Relaxed structures from a DFT study of the aqueous cleavage of the Si-O bond of Si(OH)3-OPO(OH)2 (a cluster model of phosphosilicate glass) by acid hydrolysis with H3O⁺; 3 further explicit waters

They can include metastable forms and fragments. Learned potentials proposed many of the starting structures.

An intermediate (14 H, 11 O, 1 P and 1 Si atoms, charge +1, singlet), relaxed in B3LYP-D4 in a continuum of water:
27
pbc="F F F"
O -3.657 -0.453 -2.083
P -2.178 -0.683 -1.639
O -2.086 -2.068 -0.928
O -1.43 -0.686 -2.985
O -1.669 0.395 -0.701
Si -0.638 0.543 0.813
O -1.615 1.739 1.389
O -0.982 -1.056 1.164
O 0.359 0.755 2.358
O 3.387 0.266 0.44
O 0.839 0.466 -2.82
O 2.454 -0.571 2.818
O 0.73 0.859 -0.05
H -1.654 -1.953 -0.021
H -0.495 -0.252 -2.981
H -2.392 1.938 0.847
H -0.573 -1.464 1.942
H -0.126 0.923 3.183
H 3.911 1.079 0.496
H -4.339 -0.577 -1.397
H 1.199 0.174 2.57
H 2.315 -1.531 2.809
H 0.916 1.263 -3.372
H 2.955 -0.359 1.984
H 1.61 -0.082 -3.041
H 2.469 0.562 0.233
H 0.692 0.773 -1.028
